First-principles data

| Formula | Theory | Result |
|---|---|---|
| SiBr<sub>2</sub>I<sub>2</sub> adsorbed on C54-TiSi<sub>2</sub>(111) with Si termination | rev-vdW-DF2 | shortest I–Ti bond length between adsorbate and surface 3.08 Å; intra-adsorbate Br–Si bond length 2.23 Å; max. Si-I bond length (adsorbate) 2.55 Å |
| atomic I adsorbed on Si-terminated TiSi(210) (axes b < c < a) | rev-vdW-DF2 | shortest I–Ti bond length between adsorbate and surface 2.83 Å |